Simulation summary

DFT (PBEsol) gives Sn4S5 in #87 (+2.4% (110) biaxial strain, out-of-plane dimension fixed) (remark: without LO-TO splitting) a top optical phonon of 206 cm⁻¹.
HSE06 hybrid DFT gives Sc2PdAg in P4/mmm (remark: without LO-TO splitting) a top optical phonon of 249 cm⁻¹.
DFT (PBEsol) gives ordered Sc0.5Al0.5N in #166 (uniaxial [11-20] strain of -0.8%) (remark: without LO-TO splitting) a top optical phonon of 685 cm⁻¹.
DFT (PBEsol) gives RbAgH2I4 in #23 (remark: without LO-TO splitting) a top optical phonon of 858 cm⁻¹.